Formula; Space group; System; Method; Remark; Result
A-type La2O3; -; Ni dopant on a La site, net spin 4 μB at charge +1 and 3 μB at charge 0; r2SCAN + one-dimensional multiphonon theory with HSE06 coupling; "the same atoms are lower as another defect; the host also self-traps holes; from an extrapolated curve; such values missed their lab check badly, and real capture can be far faster"; direct multiphonon capture cross-section at 300 K (hole capture at charge 0) 6.3e-16 cm²
α-Al2O3; -; defect pair of a Hf dopant on an Al site and H in an interstitial position, net spin 0 μB at charge +2 and 1 μB at charge +1, in a metastable form at charge +2; HSE06 + one-dimensional multiphonon theory; "one charge is never the lowest (negative U); the pair isn't bound at some charges; one vibration describes it poorly; depends on where the coupling is taken; such values missed their lab check badly, and real capture can be far faster"; "direct multiphonon capture cross-section at 300 K (hole capture at charge +1) 2.3e-18 cm²; direct multiphonon capture cross-section at 150 K (hole capture at charge +1) 2.9e-19 cm²; direct multiphonon capture cross-section at 450 K (hole capture at charge +1) 6.1e-18 cm²; direct multiphonon capture coefficient at 300 K (hole capture at charge +1) 1.8e-11 cm³/s; activation energy of the capture cross-section near 300 K (hole capture at charge +1) 0.07 eV"
baddeleyite (ZrO2); -; Se dopant on an O site, on the O site with 3 Zr neighbours at a mean 2.09 Å, net spin 0 μB at charge 0 and 1 μB at charge -1; HISS + one-dimensional multiphonon theory with HSE06 coupling; "from an extrapolated curve; near or past the s-wave limit, so it only shows fast capture; such values missed their lab check badly, and real capture can be far faster"; direct multiphonon capture cross-section at 300 K (electron capture at charge 0) 1.8e-14 cm²
wurtzite ZnO; P63mc; Pt on Zn's site, net spin 2 μB at charge +2 and 1 μB at charge +1; HSE06 + one-dimensional multiphonon theory; "the spin is unsure; the carrier changes its orbital on the way; such values missed their lab check badly, and real capture can be far faster"; "direct multiphonon capture cross-section at 300 K (hole capture at charge +1) 2.3e-17 cm²; direct multiphonon capture cross-section at 150 K (hole capture at charge +1) 3.9e-18 cm²; direct multiphonon capture cross-section at 450 K (hole capture at charge +1) 4.8e-17 cm²; direct multiphonon capture coefficient at 300 K (hole capture at charge +1) 2.1e-10 cm³/s; activation energy of the capture cross-section near 300 K (hole capture at charge +1) 0.05 eV"
tetragonal SrTiO3; I4/mcm; Pd on Ti's site, net spin 1 μB at charge -1 and 2 μB at charge -2; DD-r2SCAN + one-dimensional multiphonon theory with HSE06 coupling; "depends on the cell's size; may include a distortion of the host itself; from an extrapolated curve; other routes probably dominate; such values missed their lab check badly, and real capture can be far faster"; direct multiphonon capture cross-section at 300 K (hole capture at charge -2) 2.8e-19 cm²
InGaZnO4; P2/m; defect pair of a Ga-on-Zn antisite and an O interstitial, with its cations ordered, net spin 1 μB at charge 0 and 0 μB at charge -1; DD-r2SCAN + one-dimensional multiphonon theory with HSE06 coupling; "one charge is never the lowest (negative U); depends on where the coupling is taken; such values missed their lab check badly, and real capture can be far faster"; direct multiphonon capture cross-section at 300 K (electron capture at charge 0) 9.8e-17 cm²
rutile TiO2; -; Ru dopant on a Ti site, net spin 1 μB at charge -1 and 0 μB at charge -2; r2SCAN + one-dimensional multiphonon theory with HSE06 coupling; "depends on the cell's size; the host also self-traps holes; other routes probably dominate; such values missed their lab check badly, and real capture can be far faster"; direct multiphonon capture cross-section at 300 K (hole capture at charge -2) 9.4e-23 cm²
3C-SiC; -; Be dopant on a Si site, net spin 2 μB at charge 0 and 1 μB at charge -1; HSE06 + one-dimensional multiphonon theory; "the spin is unsure; the carrier changes its orbital on the way; from an extrapolated curve; near or past the s-wave limit, so it only shows fast capture; such values missed their lab check badly, and real capture can be far faster"; "direct multiphonon capture cross-section at 300 K (hole capture at charge -1) 3.4e-13 cm²; direct multiphonon capture cross-section at 150 K (hole capture at charge -1) 6.8e-13 cm²; direct multiphonon capture cross-section at 450 K (hole capture at charge -1) 2.3e-13 cm²; direct multiphonon capture coefficient at 300 K (hole capture at charge -1) 3e-06 cm³/s; activation energy of the capture cross-section near 300 K (hole capture at charge -1) -0.03 eV"
Si; -; defect pair of S on a lattice site and S on a lattice site, net spin 1 μB at charge +1 and 0 μB at charge 0; DD-r2SCAN + one-dimensional multiphonon theory with HSE06 coupling; "depends on the cell's size; from an extrapolated curve; other routes probably dominate; such values missed their lab check badly, and real capture can be far faster"; direct multiphonon capture cross-section at 300 K (electron capture at charge +1) 7.2e-17 cm²
bixbyite In2O3; Ia-3; defect pair of an In vacancy and an O vacancy, on the In site with 6 O neighbours at a mean 2.19 Å, net spin 1 μB at charge 0 and 0 μB at charge -1; HISS + one-dimensional multiphonon theory with HSE06 coupling; "one charge is never the lowest (negative U); other routes probably dominate; such values missed their lab check badly, and real capture can be far faster"; direct multiphonon capture cross-section at 300 K (electron capture at charge 0) 3.5e-17 cm²
GaN; -; Ta in an interstitial position, net spin 1 μB at charge +2 and 0 μB at charge +1, in a metastable form at charge +2; HSE06 + one-dimensional multiphonon theory; "the same atoms are lower as another defect; such values missed their lab check badly, and real capture can be far faster"; "direct multiphonon capture cross-section at 300 K (electron capture at charge +2) 1.2e-14 cm²; direct multiphonon capture cross-section at 150 K (electron capture at charge +2) 1.3e-14 cm²; direct multiphonon capture cross-section at 450 K (electron capture at charge +2) 1.3e-14 cm²; direct multiphonon capture coefficient at 300 K (electron capture at charge +2) 3.1e-07 cm³/s; activation energy of the capture cross-section near 300 K (electron capture at charge +2) 0.00 eV"
β-Ga2O3; C2/m; Zn on Ga's site, on the Ga site with 4 O neighbours at a mean 1.84 Å, net spin 1 μB at charge 0 and 0 μB at charge -1, in a metastable form at charge -1; HISS + one-dimensional multiphonon theory with HSE06 coupling; "the host also self-traps holes; from an extrapolated curve; near or past the s-wave limit, so it only shows fast capture; such values missed their lab check badly, and real capture can be far faster"; direct multiphonon capture cross-section at 300 K (hole capture at charge -1) 8.6e-14 cm²
diamond (C); -; defect pair of S on a lattice site and the vacancy, net spin 1 μB at charge -1 and 0 μB at charge -2; r2SCAN + one-dimensional multiphonon theory with HSE06 coupling; "other routes probably dominate; such values missed their lab check badly, and real capture can be far faster"; direct multiphonon capture cross-section at 300 K (electron capture at charge -1) 3.5e-19 cm²
beta-Si3N4; P63/m; defect pair of an O dopant on a N site and a N vacancy, on the N site with 3 Si neighbours at a mean 1.73 Å and the N site with 3 Si neighbours at a mean 1.74 Å, net spin 0 μB at charge 0 and 1 μB at charge -1, in a metastable form at charge -1; HISS + one-dimensional multiphonon theory with HSE06 coupling; "from an extrapolated curve; such values missed their lab check badly, and real capture can be far faster"; direct multiphonon capture cross-section at 300 K (electron capture at charge 0) 6.6e-17 cm²
diamond-cubic Ge; Fd-3m; P on Ge's site next to a vacancy of Ge, net spin 0 μB at charge -1 and 1 μB at charge -2; HISS + one-dimensional multiphonon theory with HSE06 coupling; "the spin is unsure; other routes probably dominate; such values missed their lab check badly, and real capture can be far faster"; direct multiphonon capture cross-section at 300 K (electron capture at charge -1) 1.2e-19 cm²
zinc-blende AlAs; F-43m; vacancy of As, net spin 1 μB at charge +2 and 0 μB at charge +1; HISS + one-dimensional multiphonon theory with HSE06 coupling; "one charge is never the lowest (negative U); other routes probably dominate; such values missed their lab check badly, and real capture can be far faster"; direct multiphonon capture cross-section at 300 K (hole capture at charge +1) 1e-20 cm²
AlN; -; defect pair of a C dopant on a N site and an Al vacancy, net spin 0 μB at charge 0 and 1 μB at charge -1, in a metastable form at charge 0; HISS + one-dimensional multiphonon theory with HSE06 coupling; "one charge is never the lowest (negative U); the same atoms are lower as another defect; a lower electronic state was found; other routes probably dominate; such values missed their lab check badly, and real capture can be far faster"; direct multiphonon capture cross-section at 300 K (hole capture at charge -1) 5e-15 cm²
quartz (SiO2); P3221; defect pair of a Zr dopant on a Si site and H in an interstitial position, net spin 1 μB at charge 0 and 0 μB at charge -1, in a metastable form at charge 0; HSE06 + one-dimensional multiphonon theory; "one charge is never the lowest (negative U); the carrier moves to other atoms on the way, and a lower barrier may exist; one vibration describes it poorly; other routes probably dominate; depends on where the coupling is taken; such values missed their lab check badly, and real capture can be far faster"; "direct multiphonon capture cross-section at 300 K (hole capture at charge -1) 5.3e-18 cm²; direct multiphonon capture cross-section at 150 K (hole capture at charge -1) 6.9e-18 cm²; direct multiphonon capture cross-section at 450 K (hole capture at charge -1) 7.7e-18 cm²; direct multiphonon capture coefficient at 300 K (hole capture at charge -1) 3e-11 cm³/s; activation energy of the capture cross-section near 300 K (hole capture at charge -1) 0.01 eV"
monoclinic HfO2; P21/c; defect pair of an Al dopant on a Hf site and an Al dopant on a Hf site, net spin 1 μB at charge -1 and 0 μB at charge -2, in a metastable form at charge -2; r2SCAN + one-dimensional multiphonon theory with HSE06 coupling; "one charge is never the lowest (negative U); the host also self-traps holes; from an extrapolated curve; near or past the s-wave limit, so it only shows fast capture; such values missed their lab check badly, and real capture can be far faster"; direct multiphonon capture cross-section at 300 K (hole capture at charge -2) 7.3e-13 cm²
GaSb; -; O dopant on a Sb site, net spin 1 μB at charge 0 and 0 μB at charge -1, in a metastable form at charge -1; HSE06 + one-dimensional multiphonon theory; "one charge is never the lowest (negative U); such values missed their lab check badly, and real capture can be far faster"; "direct multiphonon capture cross-section at 300 K (electron capture at charge 0) 2.4e-13 cm²; direct multiphonon capture cross-section at 150 K (electron capture at charge 0) 4.7e-13 cm²; direct multiphonon capture cross-section at 450 K (electron capture at charge 0) 1.6e-13 cm²; direct multiphonon capture coefficient at 300 K (electron capture at charge 0) 1.5e-05 cm³/s; activation energy of the capture cross-section near 300 K (electron capture at charge 0) -0.03 eV"
GaAs; -; Bi dopant on a Ga site, net spin 1 μB at charge +1 and 0 μB at charge 0; HSE06 + one-dimensional multiphonon theory; "other routes probably dominate; such values missed their lab check badly, and real capture can be far faster"; "direct multiphonon capture cross-section at 300 K (electron capture at charge +1) 1.5e-19 cm²; direct multiphonon capture cross-section at 150 K (electron capture at charge +1) 2.2e-21 cm²; direct multiphonon capture cross-section at 450 K (electron capture at charge +1) 2.4e-18 cm²; direct multiphonon capture coefficient at 300 K (electron capture at charge +1) 7.1e-12 cm³/s; activation energy of the capture cross-section near 300 K (electron capture at charge +1) 0.18 eV"
rutile SnO2; P42/mnm; Al dopant on a Sn site, net spin 1 μB at charge 0 and 0 μB at charge -1; HSE06 + one-dimensional multiphonon theory; "the carrier changes its orbital on the way; other routes probably dominate; such values missed their lab check badly, and real capture can be far faster"; "direct multiphonon capture cross-section at 300 K (electron capture at charge 0) 3.2e-21 cm²; direct multiphonon capture cross-section at 150 K (electron capture at charge 0) 1.3e-21 cm²; direct multiphonon capture cross-section at 450 K (electron capture at charge 0) 6.4e-21 cm²; direct multiphonon capture coefficient at 300 K (electron capture at charge 0) 7.9e-14 cm³/s; activation energy of the capture cross-section near 300 K (electron capture at charge 0) 0.04 eV"
ordered Hf0.5Zr0.5O2; Pc; N in an interstitial position, net spin 0 μB at charge +5 and 1 μB at charge +4, in a metastable form at charge +4; HSE06 + one-dimensional multiphonon theory; "one charge is never the lowest (negative U); an unsure charge correction; the carrier changes its orbital on the way; one vibration describes it poorly; a lower structure may be missing; from an extrapolated curve; other routes probably dominate; near or past the s-wave limit, so it only shows fast capture; such values missed their lab check badly, and real capture can be far faster"; "direct multiphonon capture cross-section at 300 K (electron capture at charge +5) 3.6e-14 cm²; direct multiphonon capture cross-section at 150 K (electron capture at charge +5) 8e-14 cm²; direct multiphonon capture cross-section at 450 K (electron capture at charge +5) 2.1e-14 cm²; direct multiphonon capture coefficient at 300 K (electron capture at charge +5) 3.1e-07 cm³/s; activation energy of the capture cross-section near 300 K (electron capture at charge +5) -0.03 eV"